ZrTe₅ (space group No. 63) by PET-MAD-S 1.6+D3(BJ) (machine-learned potential) → volume per atom 33.3 A^3/atom
Be₃ZnS₂Te₂ (space group No. 156) by GGA-PBEsol → incompressibility 68 GPa
Fe₃MnNi₁₂ (space group No. 123) by r2SCAN+rVV10 → volume per atom 10.8 A^3/atom
Al₂Se₃ (space group No. 33), +1.6% uniaxial strain along [100] by TPSSh → calculated direct gap E_g,dir 1.796 eV; vs measured: unstrained Al2Se3 (defect wurtzite, P63mc): band gap 3.1 eV (300 K)
Tl₂RbAsF₆ (space group No. 225) by GW (G0W0@PBEsol) → calculated band gap E_g 4.14 eV
La6CoSn2 (space group P-62m), +0.75% biaxial strain in the (0001) plane by r²SCAN → mean density of states in a window of roughly ±0.2 eV centred on E_F 1.268 states/eV per atom, total energy per atom referenced to zero strain 0.825 meV per atom, direction-averaged in-plane stress σ_ip (positive for tension) 0.572 GPa
V₅MoC₄ (space group No. 83) by r²SCAN → mean density of states in a window of roughly ±0.2 eV centred on E_F 0.458 states/eV per atom
HfTi2O6 (space group C2/m) by HSE → calculated band gap E_g 4.63 eV
RePt₃O₆ (space group No. 65) by HSE (remark: doubtful: the cell is unstable against strain in DFT) → modulus of rigidity (Hill average) 73.84 GPa, VRH Young's modulus 202.8 GPa, ν (Hill average) 0.373, longitudinal acoustic velocity (polycrystalline average) 5.320 km s⁻¹, transverse acoustic velocity v_T in polycrystalline form 2.394 km s⁻¹, Debye temperature Θ_D from the average sound velocity 359.5 K
stannite Cu₂HgGeS₄ (space group No. 121) by PET-OMat-S (machine-learned potential) → formation energy -0.29 eV per atom
MgV2Se4 (space group C2/m) by GGA-PBEsol → formation energy -0.87 eV per atom
Sc₄SbTe₄ (space group No. 12), +1% uniaxial strain along [001] by GGA-PBEsol → volume per atom 26.7 A^3/atom
InB3N2P2 (space group Pm) by r2SCAN-L → volume per atom 15.4 A^3/atom
SbGaO₃ (space group No. 62), on the lattice of SbInO3 by GGA-PBEsol (remark: doubtful) → direction-averaged hole mass m_h (harmonic mean) 1.236 m_0
SrMg2Pd (space group Cmcm) by MS-B86bl (remark: doubtful: it includes the strain energy of another functional's geometry) → formation energy -0.43 eV per atom
InGa₆P₇ (space group No. 119), +1% biaxial strain in the (110) plane by r²SCAN → conduction-band effective mass 0.32 m_0
Al2Ga2BP5 (space group R3m), R3m order with 0% unlike pairs by HSE → calculated band gap E_g 1.59 eV
Zr3PtNiCuAl3 (space group P-6) by MS2 → mean density of states in a window of roughly ±0.2 eV centred on E_F 0.526 states/eV per atom
chalcopyrite ZnSiP2 (space group I-42d), -0.8% biaxial strain in the (110) plane by HSE → out-of-plane strain ε_⊥ for the (110) orientation 0.467 %
Cu₂AsCl (space group No. 156) by r²SCAN → length of lattice vector a 3.388 angstrom, cell length c 6.878 angstrom, D_calc 5.766 g/cm3, mean nearest-neighbor separation 2.368 angstrom, minimum first-shell coordination distance d_min of Cl 2.258 angstrom, distance from chlorine to the furthest atom in its first coordination sphere 2.511 angstrom
Cr₆PdGa (space group No. 200) by GGA-PBEsol → volume per atom 11.9 A^3/atom
InAl₅As₄P₂ (space group No. 156) by HSE → length of lattice vector a 4.008 angstrom, cell length c 19.75 angstrom, D_calc 3.695 g/cm3, mean nearest-neighbor separation 2.432 angstrom, minimum first-shell coordination distance d_min of As 2.454 angstrom, distance from arsenic to the furthest atom in its first coordination sphere 2.636 angstrom
PuGa₃ (space group No. 221) by r²SCAN (remark: doubtful) → incompressibility 87 GPa
α-Mg₂V₂O₇, -3% uniaxial strain along [010], other dimensions held by GGA-PBEsol → calculated direct gap E_g,dir 3.236 eV
Al₅PSb₄ (space group No. 82) by SCAN → volume per atom 27.3 A^3/atom
Mn₄NiC₂As (space group No. 187) by PET-OMat-S (machine-learned potential) → modulus of rigidity (Hill average) 30.81 GPa, VRH Young's modulus 86.70 GPa, c11 241.4 GPa, c12 107.1 GPa, c13 118.0 GPa, c33 229.1 GPa
Ag₅Tl₃ (space group No. 12) by HSE (remark: doubtful: the cells may differ in a second way, such as a distortion that only some of them made, so their differences needn't come from the stated change) → mean density of states in a window of roughly ±0.2 eV centred on E_F 0.235 states/eV per atom
C14H8Se2 (space group P21/c) by evGW0@r2SCAN → calculated direct gap E_g,dir 4.334 eV
NaLiCuF6 (space group P-31c) by GGA-PBEsol → degree of spin polarisation around E_F 77.47 %, maximum spin magnetic moment on a single atom 0.496 Bohr magnetons
MgCdZn₂S₄ (space group No. 160), -1.5% biaxial strain in the (0001) plane by GGA-PBEsol → volume per atom 21.0 A^3/atom
Sr₂MgAl₃ (space group No. 8) by HSE → mean density of states in a window of roughly ±0.2 eV centred on E_F 0.373 states/eV per atom
C₂HCl₅ (space group No. 62), +2.4% uniaxial strain along [001], other dimensions held by HSE06+D3(BJ) → calculated band gap E_g 6.11 eV